AgCuMgSiS4 (I-4) by PET-OMAD-S+D3(BJ) (machine-learned potential) (remark: without LO-TO splitting) => highest Γ-point phonon frequency 507 1/cm
Pd3CuO (Pm-3m) by DFT (r2SCAN) (remark: without LO-TO splitting) => highest Γ-point phonon frequency 571 1/cm
Zn₄Cd₂Se₃S₃ (P1) by PET-OMAD-S (machine-learned potential) (remark: without LO-TO splitting) => highest Γ-point phonon frequency 309 1/cm
Ba2CoPtN (P4/mmm) by HSEsol (remark: not the ground state; doubtful; without LO-TO splitting) => highest Γ-point phonon frequency 853 1/cm